Crystal	Symmetry	Functional	Quasiparticle band gap from QSGW including vertex corrections [eV]	Smallest direct gap in vertex-corrected quasiparticle self-consistent GW [eV]
tetragonal ZnCdMg2Te4	P-42m	QSGW with the vertex	3.00	3.00
tetragonal PdBeSe2	P4_2/mmc	QSGW with the vertex	1.29	1.89
chalcopyrite AlGaAs2	-	QSGW with the vertex	2.40	2.40
orthorhombic ZnSiN2	Pna21	QSGW with the vertex	5.75	6.08
Li4MgZn3N4	P-43m	QSGW with the vertex	3.23	3.23